DFT results

When Co at the Ge position (CoGe) in zinc-blende Ge₀.₅Si₀.₅ is calculated with HSE06 hybrid DFT (remark: less sure for a partly filled d or f shell; a charge may not be stable; this method missed its lab check), the double acceptor level (-/2-) above Ev is 0.88 eV and the double acceptor level (-/2-) below Ec is 0.22 eV.
When O on Ge's site in diamond-cubic Ge in Fd-3m (neutral, O relaxed off the site) is calculated with r2SCAN meta-GGA (remark: rough, as an atom is too loosely held to be harmonic; sensitive to a small gap between the defect's levels), the smallest eigenvalue of the on-site force-constant matrix of O is 0.8 eV/Å², the intermediate principal value of the onsite force-constant tensor Φii of the oxygen atom is 3.6 eV/Å² and the O self-force constant along the stiffest principal axis is 23.0 eV/Å².
We ran RPBE//rev-vdW-DF2 on the surface reaction NH₃(ads) + O(ads) → NH₂(ads) + OH(ads) on Mo(321) (remark: not checked against measurements) and found that its surface reaction energy ΔE, each adsorbate in its own cell is -0.58 eV.
When the Zr adatom on Al-terminated D023 Al3Zr(112) (ideal cut, lowest-energy termination) is calculated with RPBE + transition-state theory with r²SCAN vibrations (remark: the same calculation in r2SCAN missed its lab check on pure metals' adatoms; a lower path may exist; uses lower magnetic states in which it wasn't relaxed), the log10 of the defect diffusion coefficient in cm²/s at 300 °C perpendicular to [-110] is -15.8, the log10 of the surface mass-transport diffusivity δD (cm³/s) at 100 °C across [-110], stoichiometric crystal is -54.6, the log10 of the surface mass-transport diffusivity δD (cm³/s) at 300 °C across [-110], stoichiometric crystal is -38.4 and the log10 of the surface mass-transport diffusivity δD (cm³/s) at 400 °C across [-110], stoichiometric crystal is -33.9.
We ran PBEsol + non-self-consistent spin-orbit coupling on rescaled r²SCAN geometries on an unsupported 0.27-nm-thick nanosheet with (110) faces, made of rhodium metal (Rh) in Fm-3m (2 monolayers, 300 K, transport along [001]) (remark: not checked against measurements) and found that its ballistic conductance normalised to width is 4.76 G₀/nm, its area-normalized ballistic conductance is 1.38 ×10¹⁵ S/m², its ballistic conductance per unit area normalised by its bulk value is 0.588 and its conductivity relative to bulk at the same constant relaxation time is 0.294.
When Pd₅Ba in P6/mmm (r2SCAN-optimized geometry) is calculated with DFT (PBEsol), the Fermi velocity averaged over the Fermi surface is 3.86 ×10⁵ m/s.
When the RP-type layered perovskite Ca₄Sn₃O₁₀ (under stress-free conditions) is calculated with r²SCAN+rVV10 (remark: not checked against measurements; the Ruddlesden-Popper cell can't hold tilts that may lower it), the energy relative to 3 perovskite CaSnO3 + 1 rock-salt CaO is 219.9 meV per formula unit.
We ran r²SCAN-D4//PBE0-D3(BJ) on the gas-phase reaction Al(CH3O)(CH3)2 → Al(CH3)2 + CH3O (remark: not checked against measurements) and found that its enthalpy of reaction at 298 K is 457.2 kJ/mol.
When the gas-phase reaction BCl(NMe2)2 → BCl(NMe2) + NMe2 is calculated with PBE0-D3(BJ), the length of the B-N bond to the dissociating ligand before dissociation is 1.413 Å, the total Wiberg-Mayer bond order to the leaving ligand is 1.20, the k_rel (relaxed force constant) of the bond undergoing dissociation is 583 N/m, the sum of Bader atomic charges over the leaving ligand in the reactant is -0.72 e and the non-ZPE-corrected dissociation energy to fragments in their unrelaxed geometries is 486 kJ/mol.
We ran RPBE ΔSCF on r²SCAN+rVV10 geometries on a C atom (bonded to H, 2 C and Ti; one of 10 alike) of gaseous bis(cyclopentadienyl)dimethyltitanium (TiCp2Me2) (in the isolated-molecule limit) and found that its C 1s core-electron binding energy (CEBE) relative to vacuum after calibration to a single measured line is 289.97 eV and its C 1s core-level shift with respect to C bound to 4 H atoms in gaseous CH₄ is -0.87 eV.
We ran r²SCAN with semicore states on a Zn atom (bonded to 5 O at 1.96 to 2.49 Å) in amorphous In-Ga-Zn oxide (In:Ga:Zn = 2:1:2) (defect-free, quenched sample 4) (remark: such values missed their lab check; a learned potential made the glass) and found that its electric quadrupole interaction constant C_Q(⁶⁷Zn) is -21.2 MHz.
When the reaction MoCl5 → MoCl4* + Cl* on (0001) surface of wurtzite CoO bearing 5.7 bridging OH groups per square nanometre, representing cobalt native oxide (lateral cell area 1.40 nm², under 10 Pa of gas) is calculated with transition-state theory on r²SCAN+rVV10 (remark: this method missed its lab check on sticking probabilities; a higher saddle may lie on the way; a lower path may exist; includes a rearrangement of the surface; other bonds change too), the activation energy for reaction out of the adsorbed state from the Arrhenius equation at 250 °C is 0.40 eV, the log10 of the frequency factor for reaction of the adsorbed molecule in s⁻¹ at 250 °C is 12.8, the log10 of the surface reaction rate constant relative to the adsorbed state, k in s⁻¹, T = 250 °C is 9.0 and the log10(r_fwd / s⁻¹) per site at 250 °C, reverse reaction neglected is 4.1.
We ran DD-PBE0 on an interstitial O2 molecule in amorphous Ga2O3 (remark: a learned potential made the glass; not checked against measurements, and a related check on crystals missed) and found that its σ[ε(0/-2)] across void-adjacent sites is 0.25 eV, its σ[ε(0/-1)] across void-adjacent sites is 0.43 eV and its σ[ε(-1/-2)] across void-adjacent sites is 0.38 eV.
We ran PBE0-D3(BJ) on gaseous LaCp2(NMe2) and found that its minimum La-C distance from the central atom to a ligand is 2.778 Å, its longest La-C bond length, centre to ligand is 2.861 Å, its r(La-N) between the central atom and the ligand is 2.261 Å, its central La atomic charge from intrinsic atomic orbitals is 1.13 e and its q_Bader(La), central atom is 1.91 e.
We ran r²SCAN+rVV10 on a C atom (bonded to 3 H and In; one of 3 alike) of intact adsorbed InMe3 on β-Si₃N₄ (0001) with surface densities of 6.0 nm⁻² for NH₂ and 6.0 nm⁻² for NH (surface coverage 0.67 nm⁻²) and found that its d_C-H is 1.09 Å, its d_C-In is 2.19 Å and its z coordinate relative to the highest non-hydrogen atom of the slab without adsorbate is 2.5 Å.
We ran r²SCAN+rVV10 on the etch step (*Si)2(*SiH)Si(NH2) + HF(g) + HF(g) → (*Si)2SiF(NH2) + *SiH2 + HF(g) (HF breaking the Si-Si dimer bond, with a second HF as the proton's relay) on Si(100)-(2×1), with one NH2 and one H on each dimer, and every NH2 on the same side of the row (1.18 nm² cell) and found that its length of the newly formed Si–F bond in the product is 1.62 Å and its length of the newly formed Si–H bond in the product is 1.48 Å.
We ran ωB97M-V//ωB97X-D3(BJ) on the MoH + CO⁺ product channel in the gas-phase dissociation of MoH(CO)⁺ (remark: not checked against measurements) and found that its energy of dissociation at 0 K is 8.07 eV.
When Sn substituting for one Ru atom 3.9 Å beneath the stepped Ru(10-15) surface is calculated with RPBE on rescaled rev-vdW-DF2 geometries (remark: the same calculation in rev-vdW-DF2 missed its lab check on pure metals), the substitution energy referenced to solid α-Sn and solid Ru is 0.70 eV.
We ran HSE06 on r²SCAN geometries on an O atom (bonded to 4 Zn; 3.15 Å from the defect) at interstitial H (charge +1; as a hydroxyl; nearest metals Zn at 2.4 Å, Zn at 2.4 Å, Zn at 2.4 Å, Zn at 2.5 Å and Zn at 2.5 Å) in amorphous oxide of In and Zn in the atomic ratio 1:5 (remark: such values missed their lab check; a learned potential made the glass) and found that its ¹⁷O C_Q is 2.61 MHz.
When a lone rhodium (Rh) atom on free-standing pristine monolayer 1H-MoS₂, lattice stretched 4% in both in-plane directions (TS for passing through the sheet) is calculated with r²SCAN+rVV10, the d⊥ from the sheet mid-plane is 0.94 Å, the atoms-in-molecules (AIM) charge on Rh is 0.16 e, the Hirshfeld atomic spin moment, Rh is 0.06 μB, the total spin moment of the cell is 1 μB, the minimum Rh–S distance is 2.27 Å and the minimum Rh–Mo distance is 2.52 Å.
When the gas-phase reaction Ta((CH3)3CN)(N(CH3)2)3 → TaH((CH3)3CN)(N(CH3)2)2 + CH3NCH2 is calculated with RPBE//PBE0-D3(BJ) (remark: the same calculation in ωB97M-V missed its lab check on main-group barriers), the activation enthalpy at 298 K (one step) is 186.9 kJ/mol.
When the [Ni(OH)₄]²⁻ anion in water (distorted tetrahedral, triplet) is calculated with B3LYP-D4/C-PCM with no outer waters, the shortest Ni–O(hydroxo) bond distance is 1.975 Å and the greatest nickel–oxygen distance to coordinated OH⁻ is 1.997 Å.
When the reaction CH3* → CH2* + H* on Al/Co-terminated CoAl(110) is calculated with harmonic transition-state theory on rev-vdW-DF2 (remark: this method missed its lab check on barriers), the log10 of the forward rate constant in s⁻¹ at 200 °C is 9.9, the log10 of the forward rate constant in s⁻¹ at 300 °C is 10.5, the log10 of the forward rate constant in s⁻¹ at 400 °C is 10.9 and the log10(k_rev/s⁻¹) at 300 °C, per site at unit coverages is 7.8.
When the reaction [C5H14NSi]* + SiH2I2 → I* + [C5H14NSi]SiH2I* at a full inhibitor layer of (dimethylamino)trimethylsilane (bound by SiMe3(NMe2) → SiC5H14N* + ½ H2; 2.0 per nm²) on W (110), bare (1.48 nm² of surface per supercell) is calculated with optB88-vdW//r²SCAN+rVV10 (remark: not checked against measurements), the transition-state energy relative to the separated reactants is 0.12 eV and the activation energy Ea referenced to the adsorbed state is 0.67 eV.